formula; space group; case; theory; result; measured
ordered Al0.5Ga1.5O3; R3; tin replacing aluminum, substituted fraction x = 1/4; PBEsol; "cell length a 5.019 angstrom; lattice parameter c 13.51 angstrom; average bond length at the dopant site (6 nearest neighbors) 2.095 angstrom; change in average atomic volume 4.158 %"; -
spinel Zr3N4; -; aluminum replacing zirconium (4-fold site), Al doping level: 16.7%; PBE; "cell length a 9.047 angstrom; average bond length at the dopant site (4 nearest neighbors) 2.000 angstrom; change in average atomic volume -3.641 %"; -
AlIn2P3; P3m1; mercury replacing indium (site 2 of 2), Hg doping level: 25%; PBE; "cell length a 4.080 angstrom; lattice parameter c 10.12 angstrom; average bond length at the dopant site (4 nearest neighbors) 2.564 angstrom; change in average atomic volume -0.607 %"; -
GeP3; R-3m; -; PBEsol; "cell length a 7.053 angstrom; lattice parameter c 9.501 angstrom"; a = 6.989, c = 9.986 Å (SnP3 type, high-pressure phase, hexagonal axes)
InGa4AlP6; R3; Cd substituting for Ga (site 1 of 2), 1 in 8; r2SCAN; "cell length a 6.764 angstrom; lattice parameter c 19.54 angstrom; average bond length at the dopant site (4 nearest neighbors) 2.519 angstrom; change in average atomic volume 1.662 %"; -
ordered Ge0.9Si0.1; R3m; aluminum replacing silicon, substituted fraction x = 1/4; PBEsol; "cell length a 3.998 angstrom; lattice parameter c 49.05 angstrom; average bond length at the dopant site (4 nearest neighbors) 2.451 angstrom; change in average atomic volume 0.594 %"; -
ordered InTe0.25Se0.5S0.25; P3m1; phosphorus replacing sulfur, substituted fraction x = 1/4; PBE+D3(BJ); "cell length a 4.083 angstrom; lattice parameter c 16.35 angstrom; average bond length at the dopant site (3 nearest neighbors) 2.544 angstrom; change in average atomic volume -0.684 %"; -
GeSi6; Cm; antimony replacing germanium (site 2 of 2), substituted fraction x = 1/6; r2SCAN; "cell length a 6.730 angstrom; b lattice parameter 3.877 angstrom; lattice parameter c 22.25 angstrom; average bond length at the dopant site (4 nearest neighbors) 2.568 angstrom; change in average atomic volume 0.935 %"; -
SrSe; Fm-3m; -; LDA; cell length a 6.135 angstrom; a = 6.246 Å (rock salt)
CaSb2; -; slab model of the (010) surface, thickness ≈ 9 Å; PBE; "cell length a 4.672 angstrom; b lattice parameter 8.857 angstrom; mean NN distance 3.011 angstrom; thickness excluding van der Waals radii 6.639 angstrom"; -
Cd2SSe; R3m; Sb substituting for Se, 14.3% Sb; PBEsol; "cell length a 4.198 angstrom; lattice parameter c 20.90 angstrom; average bond length at the dopant site (4 nearest neighbors) 2.718 angstrom; change in average atomic volume 1.249 %"; -
CdAs2; I4122; Se substituting for As, 1 in 16; r2SCAN; "cell length a 8.017 angstrom; lattice parameter c 4.802 angstrom; average bond length at the dopant site (4 nearest neighbors) 2.689 angstrom; change in average atomic volume 1.148 %"; -
ordered Hf0.75Zr0.25Se2; P2/m; phosphorus replacing selenium (site 2 of 4), substituted fraction x = 1/16; r2SCAN+D3(BJ); "cell length a 6.120 angstrom; b lattice parameter 3.744 angstrom; lattice parameter c 12.96 angstrom; average bond length at the dopant site (3 nearest neighbors) 2.525 angstrom; change in average atomic volume -1.899 %"; -
hexagonal La2O3; P-3m1; fluorine replacing oxygen (6-fold site), +1.5% (0001) epitaxial strain, dopant fraction 1/18; PBEsol; "cell length a 3.963 angstrom; lattice parameter c 5.930 angstrom; average bond length at the dopant site (6 nearest neighbors) 2.806 angstrom; change in average atomic volume -0.180 %"; -
In2Sc2YN5; Immm; -; PBEsol; "cell length a 3.269 angstrom; b lattice parameter 4.657 angstrom; lattice parameter c 16.30 angstrom; calculated density 6.405 g/cm^3; mean NN distance 2.270 angstrom; smallest interatomic separation 2.216 angstrom"; -
ordered Ge0.5Si0.5O2; Cmmm; chlorine replacing oxygen (next to 1 Ge and 2 Si), substituted fraction x = 1/16; PBEsol; "cell length a 6.057 angstrom; b lattice parameter 7.047 angstrom; lattice parameter c 2.803 angstrom; average bond length at the dopant site (3 nearest neighbors) 2.353 angstrom; change in average atomic volume 14.50 %"; -